Simulation summary

Formula	Space group	Case	Method	Remark	Conduction band minimum below the vacuum level [eV]
SrMg₂P₂ (101̄2) surface	No. 164	outermost layer P, subsurface Mg, from the bulk band edges	r²SCAN	-	2.8
NiV₄S₈ (001) surface	No. 12	outermost layer 2 S, subsurface V, from the bulk band edges	r²SCAN	-	5.5
Cd₃ZnSe₄ (100) surface	No. 215	outermost layer half a layer of Cd, subsurface 2 Se, from the bulk band edges	r2SCAN+rVV10	-	4.5
KY(SeO₃)₂ (101) surface	No. 62	outermost layer O, subsurface 2 K, from the bulk band edges	HSE06	-	0.7
AgBSe₂ (010) surface	No. 15	outermost layer 2 Se, subsurface Ag, from the bulk band edges	HSE06	-	3.7
Rb₂PdH₄ (101) surface	No. 136	outermost layer Rb, subsurface 2 H, from the bulk band edges	HSE06	-	0.7
Ag₃SbS₄ (100) surface	No. 31	outermost layer AgS, subsurface AgSbS₂, from the bulk band edges	r²SCAN	-	5.3
BaLa₂ZnS₅ (101) surface	No. 140	outermost layer half a layer of S, subsurface S and La, from the bulk band edges	HSE06	-	3.9
silver triflate (101̄1) surface	No. 148	outermost layer F, subsurface AgO, from the bulk band edges	r2SCAN+rVV10	-	3.3
Ba₃Se₄I₂ (111̄) surface	No. 15	outermost layer I, subsurface Ba, from the bulk band edges	HSE06	-	2.7
Mn(PO₄)F (100) surface	No. 2	outermost layer half a layer of Mn, subsurface F, from the bulk band edges	r2SCAN+U	-	7.3
RbK₂TbV₂O₈ (011̄1) surface	No. 164	outermost layer half a layer of Rb, subsurface KO, from the bulk band edges	r²SCAN	4f levels left out	1.4
BaSr₃Ti₄O₁₂ (101) surface	No. 123	outermost layer O (out of TiO₂), subsurface Sr (out of SrO), O (out of TiO₂), Sr (out of SrO), TiO₂ and SrO, from the bulk band edges	HSE06	-	1.8
iridium pentafluoride (110) surface	No. 15	outermost layer F, subsurface F and F, from the bulk band edges	HSE06	-	8.0
Sr₅Ge₂N₆ (001) surface	No. 15	outermost layer Sr, subsurface N, from the bulk band edges	r²SCAN	-	0.4
Ag2HgGeS4	I-42m	(101) surface, ending in half a plane of Hg over S, from the bulk band edges	HSE06	-	4.9